When monoclinic Ba2CBi (space group Cc) is calculated with r2SCAN meta-GGA, the net magnetic moment μ is 0.00 Bohr magnetons per atom.
When tetragonal Mo7NbGe4Si12 (space group P4/mmm) is calculated with r2SCAN meta-GGA, the net magnetic moment μ is 0.00 Bohr magnetons per atom.